First-principles data

DFT (PBEsol) run on Ta₂GeB (#194) finished: computed electronic band gap = 0.00 eV
optPBE-vdW run on BaCuAl3 (I4mm) finished: formation energy per atom = -0.30 eV atom⁻¹
MACE-MPA-0 (machine-learned potential) run on TiHfSb (#107) finished: formation energy per atom = -0.42 eV atom⁻¹
r2SCAN meta-GGA run on AgCu (P63/mmc), on the lattice of SnCu finished: DOS within ~0.2 eV of E_F = 0.285 states/eV per atom, average band velocity magnitude at E_F = 8.660 10⁵ m/s
PET-OMat-S (machine-learned potential) run on Ti₃Mn (#71) finished: mean atomic volume = 15.2 A^3/atom
r2SCAN meta-GGA run on Sr₄Mg₂SbAs₃ (#8) finished: hole eff. mass (directional harmonic avg.) = 0.449 m₀, highest zone-center phonon frequency of the computed cell = 272.0 cm-1, ΔE_mix vs. Cmc21 Sr₂MgSb₂ and Cmc21 Sr₂MgAs₂ = 4.284 meV per atom
HSE06 hybrid DFT run on CuZn₃Te₄ (#215), biaxially strained by -2% in the (110) plane finished: mean atomic volume = 27.4 A^3/atom
MACE-MPA-0+D3(BJ) (machine-learned potential) run on AgNCO (#63) finished: mean atomic volume = 15.5 A^3/atom
r2SCAN meta-GGA run on CaCuGeH (#129) finished: volumetric mass density = 4.694 g/cm^3, mean nearest-neighbor separation = 2.365 Å, cell parameter a = 4.058 Å, lattice parameter c = 7.617 Å, Cu-site bond length averaged over the 4 nearest neighbours = 2.397 Å
HSE12s run on AuGaSe2O8 (C2/m) finished: computed minimum direct band gap = 3.414 eV
DFT (PBEsol) run on Cd₂GeSiN₄ (#82) finished: hole eff. mass (directional harmonic avg.) = 1.052 m₀, polycrystalline shear modulus in the Voigt-Reuss-Hill approximation = 80.30 GPa, Hill-averaged Young's modulus = 208.7 GPa, elastic stiffness constant C11 = 264.2 GPa, elastic stiffness constant C12 = 127.5 GPa
PET-MAD-S 1.6 (machine-learned potential) run on ordered Si₀.₅Ge₀.₅ (#187) finished: energy relative to zinc blende = 8.96 meV per atom
AM05 run on Ni3In2Sn (P6/mmm) finished: DOS within ~0.2 eV of E_F = 0.537 states/eV per atom
HSE06 hybrid DFT run on Be₂ZnSe₃ (#9), biaxially strained by +1.2% in the (001) plane finished: computed electronic band gap = 3.51 eV
DFT-LDA run on ZrRhPdCu (#47) finished: DOS within ~0.2 eV of E_F = 0.194 states/eV per atom, average band velocity magnitude at E_F = 4.189 10⁵ m/s
PET-MAD-S 1.6 (machine-learned potential) run on SrAu₂Al (#166) finished: polycrystalline shear modulus in the Voigt-Reuss-Hill approximation = 29.41 GPa, Hill-averaged Young's modulus = 76.67 GPa, elastic stiffness constant C11 = 122.6 GPa, elastic stiffness constant C12 = 52.84 GPa, elastic stiffness constant C13 = 39.24 GPa, elastic stiffness constant C33 = 88.34 GPa
DFT (PBEsol) run on KNaIn2I4 (P2/m) finished: effective mass of electrons = 0.35 m₀
DFT-LDA run on K₂YBiS₄ (#10) (remark: without LO-TO splitting) finished: maximum zone-center phonon frequency (no LO-TO splitting) = 269 cm-1
r2SCAN+D3(BJ) run on In2TeS (P1) finished: mean atomic volume = 28.9 A^3/atom
r2SCAN meta-GGA run on Nb₂Pd (#140), (001) plane strained biaxially by -2.4%, remaining dimensions unchanged finished: minimum optical phonon frequency ω_min at the Γ point (imaginary modes negative) = 85.06 cm-1
r2SCAN meta-GGA run on Li₂Sn₂BrCl₅ (#1) (remark: without LO-TO splitting) finished: maximum zone-center phonon frequency (no LO-TO splitting) = 297 cm-1
SG4 run on Zr3B4 (Immm) finished: formation energy per atom = -0.91 eV atom⁻¹
PET-OMat-S (machine-learned potential) run on Cs₂KYCl₆ (#225) finished: formation energy per atom = -2.34 eV atom⁻¹
HSE06 hybrid DFT run on CuIr₃ (#65) finished: DOS within ~0.2 eV of E_F = 0.998 states/eV per atom, average band velocity magnitude at E_F = 4.385 10⁵ m/s
DFT-LDA run on Cd₅ZnS₂Te₄ (#156) (remark: doubtful: it includes the strain energy of another functional's geometry) finished: formation energy per atom = -0.42 eV atom⁻¹
HSE06 hybrid DFT run on Ac₂Lu₂TeS₅ (#38) finished: mean interatomic distance between tellurium and its 2 nearest neighbouring atoms = 2.939 Å
MVS run on MgSnSeO₆ (#149) finished: effective mass of electrons = 0.39 m₀
DFT-LDA run on SrCd₂O₃ (#65) finished: DOS within ~0.2 eV of E_F = 0.146 states/eV per atom
DFT (PBEsol) run on VWGe2Si2 (C2/m) finished: aggregate compressional wave velocity V_P = 6.681 km s⁻¹, S-wave velocity of the polycrystalline material = 4.169 km s⁻¹, θ_D from elastic constants = 571.1 K
vdW-DF3-opt2 run on Zn4S2SeTe (I-42m) finished: effective mass of electrons = 0.12 m₀
BLYP run on MgZrIrIn (#216) finished: formation energy per atom = -0.46 eV atom⁻¹
DFT (PBEsol) run on YInSe₂ (#166) finished: mean atomic volume = 27.1 A^3/atom